First-principles data

Calculations on monoclinic F<sub>6</sub>InPdRb (space group C2, no. 5) with r2SCAN shifted to the HSE06 gap yield an absorption threshold for vertical transitions at α = 1 μm⁻¹ of 3.63 eV, a calculated absorption edge offset above E<sub>g</sub> of 0.04 eV, an absorption threshold for vertical transitions at α = 10 μm⁻¹ of 6.35 eV, a linear absorption coefficient (direct transitions, 589 nm) of 0.00 per μm and a theoretical maximum power conversion efficiency of a 0.5 μm thick solar cell from direct absorption of 0.3 %.
With r2SCAN shifted to the HSE06 gap + spin-orbit coupling, we obtain for orthorhombic BrI<sub>3</sub>Rb<sub>4</sub> (space group Cmmm, no. 65) an absorption threshold for vertical transitions at α = 1 μm⁻¹ of 4.65 eV, a calculated absorption edge offset above E<sub>g</sub> of 0.06 eV, an absorption threshold for vertical transitions at α = 10 μm⁻¹ of 5.69 eV, a linear absorption coefficient (direct transitions, 589 nm) of 0.00 per μm and a theoretical maximum power conversion efficiency of a 0.5 μm thick solar cell from direct absorption of 0.0 %.
With r2SCAN+rVV10 shifted to the HSE06 gap, we obtain for triclinic C<sub>5</sub>H<sub>5</sub>N<sub>9</sub>O<sub>6</sub> (space group P-1, no. 2) an absorption threshold for vertical transitions at α = 1 μm⁻¹ of 3.65 eV, a calculated absorption edge offset above E<sub>g</sub> of 0.01 eV, an absorption threshold for vertical transitions at α = 10 μm⁻¹ of 3.71 eV, a linear absorption coefficient (direct transitions, 589 nm) of 0.00 per μm and a theoretical maximum power conversion efficiency of a 0.5 μm thick solar cell from direct absorption of 0.7 %.
Calculations on Zr2(PO4)2(SO4) (space group Pc) with r2SCAN shifted to the HSE06 gap yield an absorption threshold for vertical transitions at α = 1 μm⁻¹ of 6.29 eV, a calculated absorption edge offset above E<sub>g</sub> of 0.06 eV, an absorption threshold for vertical transitions at α = 10 μm⁻¹ of 6.44 eV, a linear absorption coefficient (direct transitions, 589 nm) of 0.00 per μm and a theoretical maximum power conversion efficiency of a 0.5 μm thick solar cell from direct absorption of 0.0 %.
Calculations on monoclinic Cl<sub>4</sub>CoCsK (space group P2<sub>1</sub>/m, no. 11) with r2SCAN+U+rVV10 shifted to the HSE06 gap yield an absorption threshold for vertical transitions at α = 1 μm⁻¹ of 4.68 eV, a calculated absorption edge offset above E<sub>g</sub> of 0.02 eV, an absorption threshold for vertical transitions at α = 10 μm⁻¹ of 4.87 eV, a linear absorption coefficient (direct transitions, 589 nm) of 0.00 per μm and a theoretical maximum power conversion efficiency of a 0.5 μm thick solar cell from direct absorption of 0.0 %.
With r2SCAN+U shifted to the HSE06 gap, we obtain for orthorhombic Cr<sub>2</sub>O<sub>9</sub>P<sub>2</sub>Zn (space group Pnma, no. 62) an absorption threshold for vertical transitions at α = 1 μm⁻¹ of 4.37 eV, a calculated absorption edge offset above E<sub>g</sub> of 0.43 eV, an absorption threshold for vertical transitions at α = 10 μm⁻¹ of 4.77 eV, a linear absorption coefficient (direct transitions, 589 nm) of 0.00 per μm and a theoretical maximum power conversion efficiency of a 0.5 μm thick solar cell from direct absorption of 0.0 %.
With r2SCAN shifted to the HSE06 gap, we obtain for CsSr(N3)3 (space group C2/c) an absorption threshold for vertical transitions at α = 1 μm⁻¹ of 5.36 eV, a calculated absorption edge offset above E<sub>g</sub> of 0.27 eV, an absorption threshold for vertical transitions at α = 10 μm⁻¹ of 5.43 eV, a linear absorption coefficient (direct transitions, 589 nm) of 0.00 per μm and a theoretical maximum power conversion efficiency of a 0.5 μm thick solar cell from direct absorption of 0.0 %.
With r2SCAN shifted to the HSE06 gap, we obtain for YTiO3Br (space group C2/m) an absorption threshold for vertical transitions at α = 1 μm⁻¹ of 4.36 eV, a calculated absorption edge offset above E<sub>g</sub> of 0.00 eV, an absorption threshold for vertical transitions at α = 10 μm⁻¹ of 5.03 eV, a linear absorption coefficient (direct transitions, 589 nm) of 0.00 per μm and a theoretical maximum power conversion efficiency of a 0.5 μm thick solar cell from direct absorption of 0.0 %.
With r2SCAN shifted to the HSE06 gap, we obtain for trigonal SZn (space group P3m1, no. 156) an absorption threshold for vertical transitions at α = 1 μm⁻¹ of 3.41 eV, a calculated absorption edge offset above E<sub>g</sub> of 0.03 eV, an absorption threshold for vertical transitions at α = 10 μm⁻¹ of 4.57 eV, a linear absorption coefficient (direct transitions, 589 nm) of 0.00 per μm and a theoretical maximum power conversion efficiency of a 0.5 μm thick solar cell from direct absorption of 1.6 %.
Calculations on monoclinic C<sub>8</sub>H<sub>20</sub>N<sub>6</sub>S<sub>2</sub> (space group Cc, no. 9) with r2SCAN+rVV10 shifted to the HSE06 gap yield an absorption threshold for vertical transitions at α = 1 μm⁻¹ of 4.78 eV, a calculated absorption edge offset above E<sub>g</sub> of 0.08 eV, an absorption threshold for vertical transitions at α = 10 μm⁻¹ of 5.59 eV, a linear absorption coefficient (direct transitions, 589 nm) of 0.00 per μm and a theoretical maximum power conversion efficiency of a 0.5 μm thick solar cell from direct absorption of 0.0 %.
With r2SCAN shifted to the HSE06 gap, we obtain for rhombohedral F<sub>2</sub>KNa (space group R-3m, no. 166) an absorption threshold for vertical transitions at α = 1 μm⁻¹ of 8.35 eV, a calculated absorption edge offset above E<sub>g</sub> of 0.03 eV, an absorption threshold for vertical transitions at α = 10 μm⁻¹ of 8.92 eV, a linear absorption coefficient (direct transitions, 589 nm) of 0.00 per μm and a theoretical maximum power conversion efficiency of a 0.5 μm thick solar cell from direct absorption of 0.0 %.
With r2SCAN shifted to the HSE06 gap, we obtain for monoclinic B<sub>5</sub>Ca<sub>2</sub>H<sub>3</sub>O<sub>11</sub> (space group C2, no. 5) an absorption threshold for vertical transitions at α = 1 μm⁻¹ of 7.75 eV, a calculated absorption edge offset above E<sub>g</sub> of 0.38 eV, an absorption threshold for vertical transitions at α = 10 μm⁻¹ of 8.60 eV, a linear absorption coefficient (direct transitions, 589 nm) of 0.00 per μm and a theoretical maximum power conversion efficiency of a 0.5 μm thick solar cell from direct absorption of 0.0 %.